DFT results

Zr2NbCN2 (P-3m1), (10-10) surface, 11.1 Å film
functional: SOGGA
remark: doubtful: it includes the strain energy of another functional's geometry
surface energy: 2.70 J/m2